Computed values

## 1L-WSe2 contacted by AuIn2 (111)
r2SCAN+rVV10 with HSE06 band edges results
remark: this method failed a lab check: a barrier's change between two contacts, against spectra
electron barrier: 0.760 eV
hole barrier: 0.989 eV